{"formula": "Sc5GeS5 (010) surface", "sg": "C2/m", "xc": "r2SCAN", "remark": "on (010), C next to Sc, O to Ge and Sc", "DFT-r2SCAN reaction barrier for CO2 dissociation from the adsorbed molecular precursor [eV]": 1.55, "r2SCAN activation energy for CO2 dissociation from the gas phase [eV]": 0.49, "dissociative chemisorption energy of CO2 with fragments on neighbouring sites at the r²SCAN level [eV]": -0.05, "CO2 dissociation TS energy (r2SCAN) [eV]": 0.49}